Compound  Symmetry  Case  Theory  d_min(K–first shell) [Å]
KNbO3  Amm2  +0.75% shear strain between [100] and [010]  DFT-PBEsol  2.738